Within HSE06 hybrid DFT, CaScSb [P4/nmm, tetragonal] is found to have a formation energy of -0.92 eV per atom.